Calculated properties

r2SCAN meta-GGA predicts that a W dopant on a Ru site in B2 ruthenium monoaluminide (1 in 32) has a DOS within ~0.4 eV of EF of 0.681 states/eV per atom.
BEEF-vdW predicts that a neutral B interstitial in YPd3AuB (P-31m) (36-atom cell) has a DOS within ~0.4 eV of EF of 0.414 states/eV per atom.
DFT (PBEsol) gives Ti₄IrRh (P4/mmm) a DOS within ~0.4 eV of EF of 0.583 states/eV per atom.
r2SCAN meta-GGA predicts that a neutral Sn vacancy (site 3 of 3) in La2Ir3PtSn4 (P-4m2) (30-atom cell) has a DOS within ~0.4 eV of EF of 0.611 states/eV per atom.
OFR2 gives a neutral Sc vacancy (next to 3 S and 2 Se) in Sc8Se3S4 (C2/m) (30-atom cell) a DOS within ~0.4 eV of EF of 0.505 states/eV per atom.
DFT (PBEsol) predicts that a Ru dopant on a Zr site (site 2 of 2) in HfZr₂TiN₄ (P3m1) (1 in 8) has a DOS within ~0.4 eV of EF of 0.317 states/eV per atom.
DFT (PBEsol) gives an In dopant on a Zn site (9-fold site) in LaRh₂Zn₅ (Immm) (1 in 20) a DOS within ~0.4 eV of EF of 0.466 states/eV per atom.
HSE06 hybrid DFT predicts that a neutral missing Sc atom (site 2 of 3) in Sc₅As₄Se (Immm) (30-atom cell) has a DOS within ~0.4 eV of EF of 0.080 states/eV per atom.
r2SCAN meta-GGA predicts that a Zn dopant on a Ni site in rhombohedral trinickel carbide (1 in 24) has a DOS within ~0.4 eV of EF of 0.548 states/eV per atom.
r2SCAN meta-GGA predicts that a Pt dopant on a Rh site (4-fold site) in La₂Rh₃CuAl₄ (P4̄m2) (1 in 12) has a DOS within ~0.4 eV of EF of 0.691 states/eV per atom.
HSE06 hybrid DFT predicts that a neutral Ir-on-Yb antisite in C15 YbIr₂ (24-atom cell) has a DOS within ~0.4 eV of EF of 0.567 states/eV per atom.
HSE06 hybrid DFT gives Ba₅CaSi₁₂ (R3m) (middle pair) a DOS within ~0.4 eV of EF of 0.465 states/eV per atom.
r2SCAN meta-GGA predicts that a Li dopant on a Cu site in Ca₄Cu (Pm3̄m) (1 in 8) has a DOS within ~0.4 eV of EF of 0.987 states/eV per atom.
HSE06 hybrid DFT gives a neutral In vacancy (11-fold site) in HfCoIn5 (P4/mmm) (28-atom cell) a DOS within ~0.4 eV of EF of 0.331 states/eV per atom.
r²SCAN+SOC predicts that a neutral Pt-on-Ge antisite (site 2 of 3) in Ba₂Pt₃CuGe₄ (P4̄m2) (30-atom cell) has a DOS within ~0.4 eV of EF of 0.511 states/eV per atom.
DFT (PBEsol) predicts that a La dopant on an Y site in Mg₃Y₃CuZnAl (P6̄) (1 in 9) has a DOS within ~0.4 eV of EF of 0.773 states/eV per atom.
BEEF-vdW predicts that a neutral C vacancy (site 2 of 3) in Ti6C5F (C2/m) (36-atom cell) has a DOS within ~0.4 eV of EF of 0.367 states/eV per atom.
vdW-DF2 predicts that a Pt dopant on a Si site in D03 triiron silicide (1 in 8) has a DOS within ~0.4 eV of EF of 1.020 states/eV per atom, a DOS spin polarization near EF of -10.50 %, a total magnetic moment per cell of 43.49 Bohr magnetons and a maximum site-projected spin moment of 2.491 Bohr magnetons.
DFT (PBEsol) gives a neutral Zn-on-Co antisite in SrCoZnP (P4/nmm) (32-atom cell) a DOS within ~0.4 eV of EF of 0.615 states/eV per atom, a DOS spin polarization near EF of 4.41 %, a total magnetic moment per cell of 1.696 Bohr magnetons and a maximum site-projected spin moment of 0.316 Bohr magnetons.
GFN1-xTB (tight binding) gives an Al dopant on a Si site (next to 1 C) in Ge₃SiC (Cm) (25% Al) a DOS within ~0.4 eV of EF of 0.129 states/eV per atom.
r²SCAN+SOC predicts that Pd substituting for Rh (next to 1 Au and 6 La) in La6Rh2CoAu (R3) (1 in 8) has a DOS within ~0.4 eV of EF of 0.827 states/eV per atom.
TM gives CaRhP (P213) a DOS within ~0.4 eV of EF of 0.315 states/eV per atom.
DFT (PBEsol) gives a Ti dopant on a Nb site (site 2 of 2) in Zr₃Nb₂MoN₆ (P3m1) (1 in 8) a DOS within ~0.4 eV of EF of 0.404 states/eV per atom.
r2SCAN meta-GGA predicts that a neutral Nb vacancy (site 2 of 5) in Nb14VSn (P4/mmm) (32-atom cell) has a DOS within ~0.4 eV of EF of 1.044 states/eV per atom.